Sr3As2O6 in #166 by DFT-HSE06 → calculated band gap 4.38 eV
Sn2Nb2O7 in #9 by r²SCAN+rVV10 → density 5.80 g/cm^3, cohesive energy per atom 6.01 eV per atom
As2Te2Se in #166 by optB86b-vdW → density 6.05 g/cm^3, E_hull (compound itself excluded from the hull) -16 meV atom⁻¹
Be4Sb2Te3 in #115 by DFT-r2SCAN → volume 24.7 Å³ per atom
ZnInGaSnN4 in I-4 by DFT-r2SCAN → shear modulus G 73 GPa, E-modulus 191 GPa
CsY10Ni8Bi8Te4 in #6 by r²SCAN+rVV10 → incompressibility 43 GPa
AlB2-type ThNi2(11-22) slab, no spin by DFT-r2SCAN → surface energy 1.41 J/m2
Ni2PtCu2Al5 in #156 by DFT-r2SCAN → shear modulus G 70 GPa, E-modulus 180 GPa
Ti3Sb(011) slab in #67 by DFT-r2SCAN → surface energy 1.39 J/m2
Ga3AlSb4 in P-43m by DFT-r2SCAN → r2SCAN electronic dielectric constant 13.64
Li4NiHfO6 in #5 by DFT-r2SCAN → shear modulus G 84 GPa, E-modulus 205 GPa
Ti9H2 in #160, no spin by DFT-r2SCAN → density 4.47 g/cm^3, cohesive energy per atom 4.37 eV per atom, density of states at the Fermi energy 0.706 per eV per atom
SrCaTiGeO6 in #146 by DFT-r2SCAN → heat of formation -2.96 eV per atom
Ho3Rh2Si3 in #63 by DFT-r2SCAN → volume 18.7 Å³ per atom
Hf5Sb3 in P63/mcm, (0001) surface by DFT-r2SCAN → surface energy 1.12 J/m2
Pd2Pt2Cu5Au11 in #12 by DFT-r2SCAN → heat of formation -0.06 eV per atom